First-principles data

## WMo2VTe8 (tungsten molybdenum vanadium telluride) in P-6m2
vdW-DF2 results
remark: doubtful: the moment doesn't fit the electron count, so bands are partly filled on this k-mesh
calculated energy gap between occupied and unoccupied states: 0.000 eV

## Au2Cu2SnSb (gold copper tin antimonide) in I4mm, (100) surface, 4.2 Å slab
r²SCAN results
remark: doubtful
average DOS within approximately ±0.2 eV of the Fermi level: 0.217 states/eV per atom